Crystal, Case, Theory, Remark, Highest harmonic normal-mode frequency of the gas species with the glass network fixed [cm^-1], 2nd highest harmonic frequency from the guest-only partial Hessian [cm^-1], Harmonic vibrational frequency of the guest's 3rd highest mode with the glass atoms frozen [cm^-1], Harmonic vibrational frequency of the guest's 4th highest mode with the glass atoms frozen [cm^-1], Harmonic vibrational frequency of the guest's 5th highest mode with the glass atoms frozen [cm^-1], Harmonic vibrational frequency of the guest's 6th highest mode with the glass atoms frozen [cm^-1]
B-doped silica glass with B/Si = 4/15 (simulated as Si30B8O72), "one H2O molecule, at one cell's bottleneck, in a ring of 8 Si, 2 B and 10 O atoms, centred 2.24 Å from the nearest atom of the undisturbed glass, closest contact H to O 2.07 Å, at the transition state", r2SCAN+rVV10, the glass is a bond-switching model, 3840, 3730, 1610, 470, 360, 280